glassy InGaZnO4, Ga atom (bonded to 4 O; 2.50 Å from the defect) at interstitial H (charge -1; as H on metal; nearest metals Ga at 1.5 Å, Zn at 2.3 Å, Ga at 2.5 Å, Ga at 2.9 Å and Zn at 3.0 Å) by r²SCAN (remark: such values missed their lab check; a learned potential made the glass; the structure isn't a minimum in HSE06; usually not the lowest form at this charge) → ⁷¹Ga C_Q -23.3 MHz, EFG tensor asymmetry 0.56